Calculated properties

DFT-r2SCAN gives an O atom (bonded to 1 In, 1 Ga and 1 Zn; 3.28 Å from the defect) at an O vacancy holding one H (charge -1; as H on metal; the missing O was bonded to 1 In, 1 Ga and 2 Zn; nearest metals Ga at 2.0 Å, Zn at 2.1 Å, Zn at 2.1 Å, In at 2.5 Å and Ga at 3.3 Å) in a-InGaZnO (In:Ga:Zn = 3:1:2) (remark: not checked against measurements; a learned potential made the glass; it may ionize in a larger cell; metals trap two of the electrons, and in HSE06 such forms are almost never as stable as charge +1; without the cell's charged background, about 0.2 eV higher per unit of positive charge; with the core hole its sign may differ) an O 1s BE shift (initial state only) vs. mean O BE of the defect-free film of 0.03 eV and a ΔEB(O 1s, initial state) with respect to the same site in the defect-free cell of -0.12 eV.
TASK on r2SCAN geometries predicts that crystalline GaSb (F-43m) containing 6.25 Sn_Ga impurities per hundred Ga sites (1.1×10²¹ cm⁻³) (ordered neutral dopants, r2SCAN+rVV10 lattice parameters of the pristine host, spin-orbit coupling neglected) (remark: not checked against measurements) has an impurity scattering potential for electrons (rms matrix element times cell volume) at q = 1.03 Å⁻¹ and 0.17 eV from the conduction band edge of 68 eV Å³.